Calculated properties

We ran LDA+SOC on CsCl-type caesium bromide(1 1 0) (film thickness 15.0 Å) and found that its E_vac − E_CBM is 1.61 eV.
When the (10-10) surface of wurtzite GaAs in P63mc (6.9 Å film) is calculated with DFT-LDA, the E_vac − E_CBM is 4.11 eV. When GaAs (F-43m) is measured, the electron affinity is 4.1 eV.
When magnesium germanium nitride(11-20) in R3m (film thickness 8.0 Å) is calculated with HSE06@PBE, the E_vac − E_CBM is 3.95 eV.
We ran r²SCAN+rVV10 on NbNiO₄(0 0 1) in P2/c (film thickness 9.9 Å) and found that its E_vac − E_CBM is 7.00 eV.
When AlBNP(0 1 0) in Cm (film thickness 7.7 Å) is calculated with DFT (PBE), the E_vac − E_CBM is 4.08 eV.
We ran HSE06@PBE on the (11-20) surface of NaBiSSe in R3m (8.2 Å film) and found that its E_vac − E_CBM is 2.91 eV.
When Al₃As₃GaP(0 1 0) in Cm (film thickness 10.0 Å) is calculated with r2SCAN meta-GGA, the E_vac − E_CBM is 4.43 eV.
When a neutral missing S atom in a sheet of ordered GeS₀.₅Se₀.₅ (32-site supercell) is calculated with r2SCAN meta-GGA, the E_vac − E_CBM is 3.80 eV.